DFT results

According to non-SCC DFTB+LJ (tight binding), a 2D slab of molybdenum disulphide (biaxial strain ε_∥ = +2.4%) has a conduction-band effective mass of 0.57 m_0.
According to vdW-DF-cx, hafnium germanate (P4/nbm) (remark: doubtful) has a conduction-band effective mass of 0.66 m_0.